First-principles data

With r²SCAN+rVV10//rev-vdW-DF2, we obtain for the reaction AlH(CH3)2* → AlH(CH3)* + CH3* on Al-terminated γ-TiAl(110) precovered with 7.3 Br per nm² (1.37 nm² cell) (remark: this method puts whole depositions too far uphill; the surface itself rearranges; the layer rearranges into a lower form than its reference; an adsorbed state may be short-lived; the layer has a lower arrangement that the search missed; may include a further rebuilding of the surface; the slab's lower magnetic state isn't used) an energy of reaction with all species adsorbed separately of -0.35 eV. With optB88-vdW//rev-vdW-DF2, we obtain for CH3CH2OH(ads) → CH3CH2O(ads) + H(ads) on Ir(111) at a CO precoverage of 7.8 nm⁻² (lateral cell area: 1.03 nm²) (remark: not checked against measurements; the layer rearranges into a higher form than its reference, and a lower one may exist) an energy of reaction with all species adsorbed separately of 0.21 eV.